| formula | symmetry | functional | result |
|---|---|---|---|
| Y₄Ag₂AuAl | R3̄m, no. 166 | r2SCAN | mean Bader basin volume (Y) 16.9 Å³; mean Bader basin volume (Ag) 29.0 Å³; mean Bader basin volume (Au) 33.9 Å³; mean Bader basin volume (Al) 29.7 Å³ |
| C10H12FNO3 | P21 | r2SCAN+rVV10 | mean Bader basin volume (C) 9.2 Å³; mean Bader basin volume (H) 5.2 Å³; mean Bader basin volume (O) 16.1 Å³; mean Bader basin volume (N) 12.0 Å³; mean Bader basin volume (F) 17.2 Å³ |
| Y3Ru2Ga3 | Cmcm | r2SCAN | mean Bader basin volume (Y) 16.7 Å³; mean Bader basin volume (Ru) 24.1 Å³; mean Bader basin volume (Ga) 21.2 Å³ |
| ScRuSn₂ | I4/mmm, no. 139 | r2SCAN | mean Bader basin volume (Sc) 11.5 Å³; mean Bader basin volume (Ru) 20.2 Å³; mean Bader basin volume (Sn) 25.1 Å³ |
| C₂H₆N₃O₄PS | Cc, no. 9 | r2SCAN+rVV10 | mean Bader basin volume (C) 9.1 Å³; mean Bader basin volume (H) 2.4 Å³; mean Bader basin volume (P) 2.9 Å³; mean Bader basin volume (O) 17.0 Å³; mean Bader basin volume (N) 15.2 Å³; mean Bader basin volume (S) 25.0 Å³ |
| IrCu5Zn6 | Cmmm | r2SCAN | mean Bader basin volume (Ir) 19.0 Å³; mean Bader basin volume (Cu) 12.4 Å³; mean Bader basin volume (Zn) 11.9 Å³ |
| La3Ni2Ga4 | C2/m | r2SCAN | mean Bader basin volume (La) 23.7 Å³; mean Bader basin volume (Ni) 17.5 Å³; mean Bader basin volume (Ga) 22.4 Å³ |
| Sc₅Mg₂Ni₂Au | P4/mbm, no. 127 | r2SCAN | mean Bader basin volume (Sc) 13.4 Å³; mean Bader basin volume (Mg) 16.1 Å³; mean Bader basin volume (Ni) 33.0 Å³; mean Bader basin volume (Au) 35.3 Å³ |
| Pd₂Zn₆Al | C2/m, no. 12 | r2SCAN | mean Bader basin volume (Pd) 19.4 Å³; mean Bader basin volume (Zn) 14.0 Å³; mean Bader basin volume (Al) 8.1 Å³ |
| LaPd₉In₂ | P4/mmm, no. 123 | r2SCAN | mean Bader basin volume (La) 17.8 Å³; mean Bader basin volume (Pd) 17.2 Å³; mean Bader basin volume (In) 14.8 Å³ |
| LaY₅S₆ | C2/m, no. 12 | r2SCAN | mean Bader basin volume (La) 21.8 Å³; mean Bader basin volume (Y) 15.5 Å³; mean Bader basin volume (S) 27.1 Å³ |
| La₃Rh₂Cu₂Ge₄ | Immm, no. 71 | r2SCAN | mean Bader basin volume (La) 22.1 Å³; mean Bader basin volume (Rh) 18.9 Å³; mean Bader basin volume (Cu) 18.3 Å³; mean Bader basin volume (Ge) 20.6 Å³ |
| MnIrZn₄ | Cmcm, no. 63 | r2SCAN | mean Bader basin volume (Mn) 12.0 Å³; mean Bader basin volume (Ir) 20.4 Å³; mean Bader basin volume (Zn) 12.5 Å³ |
| C₅H₈BrCuF₂NO₂ | P2₁/m, no. 11 | r2SCAN+rVV10 | mean Bader basin volume (F) 14.5 Å³ |
| Sc₂Br₂Cl | C2/m, no. 12 | r2SCAN+rVV10 | mean Bader basin volume (Sc) 15.8 Å³; mean Bader basin volume (Br) 36.9 Å³; mean Bader basin volume (Cl) 27.9 Å³ |
| HfVMn₄ | R3m, no. 160 | r2SCAN | mean Bader basin volume (Hf) 15.1 Å³; mean Bader basin volume (V) 13.6 Å³; mean Bader basin volume (Mn) 15.1 Å³ |
| Sr9Ge3N2 | P-3m1 | r2SCAN | mean Bader basin volume (Sr) 22.2 Å³; mean Bader basin volume (Ge) 55.2 Å³; mean Bader basin volume (N) 19.0 Å³ |
| DyCrTeO₆ | P3̄1c, no. 163 | r2SCAN+U | mean Bader basin volume (Dy) 13.9 Å³; mean Bader basin volume (Cr) 7.7 Å³; mean Bader basin volume (Te) 8.4 Å³; mean Bader basin volume (O) 13.4 Å³ |
| ZrSe₂S | P2₁/m, no. 11 | r2SCAN+rVV10 | mean Bader basin volume (Zr) 12.7 Å³; mean Bader basin volume (Se) 27.4 Å³; mean Bader basin volume (S) 23.5 Å³ |
| scheelite-type SrMoO4 | I41/a | r2SCAN | mean Bader basin volume (Sr) 16.4 Å³; mean Bader basin volume (Mo) 10.1 Å³; mean Bader basin volume (O) 15.3 Å³ |
| Zr₃Rh₄Zn | R3̄m, no. 166 | r2SCAN | mean Bader basin volume (Zr) 12.8 Å³; mean Bader basin volume (Rh) 20.4 Å³; mean Bader basin volume (Zn) 13.6 Å³ |
| Ti4Ta2Ga3C3 | C2/c | r2SCAN | mean Bader basin volume (Ti) 9.5 Å³; mean Bader basin volume (Ta) 14.1 Å³; mean Bader basin volume (Ga) 20.6 Å³; mean Bader basin volume (C) 12.3 Å³ |
| Y₄Ir₂Au | R3̄m, no. 166 | r2SCAN | mean Bader basin volume (Y) 16.1 Å³; mean Bader basin volume (Ir) 35.9 Å³; mean Bader basin volume (Au) 26.6 Å³ |
| Sc₂Mg₃ | P4/mmm, no. 123 | r2SCAN | mean Bader basin volume (Sc) 18.5 Å³; mean Bader basin volume (Mg) 26.2 Å³ |